1. orthorhombic SiSe2, Cd-for-Si substitution, site fraction 1/12: DFT-PBEsol (remark: doubtful: the moment doesn't fit the electron count, so bands are partly filled on this k-mesh) calculated maximum bandgap in the neighbourhood of the Fermi energy 1.468 eV, calculated energy gap between occupied and unoccupied states 0.000 eV; vs expt.: undoped SiSe2 (phase not stated): band gap = 2.4 eV
2. BaAl2S2Se2 [No. 66]: DFT-PBEsol calculated maximum bandgap in the neighbourhood of the Fermi energy 3.251 eV, calculated energy gap between occupied and unoccupied states 3.251 eV
3. Cs2LiRhCl6 [No. 164], neutral O interstitial, 30-atom supercell: DD-r²SCANH+SOC calculated maximum bandgap in the neighbourhood of the Fermi energy 5.349 eV, calculated energy gap between occupied and unoccupied states 5.349 eV
4. Pb6S5Se [P-3m1], Te substituting for S (site 2 of 3), 1 in 15: DD-PBE0 calculated maximum bandgap in the neighbourhood of the Fermi energy 0.714 eV, calculated energy gap between occupied and unoccupied states 0.714 eV